a shorted capacitor of polar (Pca21) Hf0.5Zr0.5O2 (001) between Ti-ended TiN(111) electrodes, 8 cation planes thick, ordered alloy, rock-salt TiN strained to fit the film, abrupt single-domain model, polarization counted from cubic fluorite, with Mo in place of the metal of the electrode's first plane at its top interface by LDA on r²SCAN+rVV10 geometries (remark: not checked against measurements; such voltages were far off in lab checks, mostly with the wrong sign) -> internal bias voltage at zero displacement field (top minus bottom electron barrier height) 0.83 V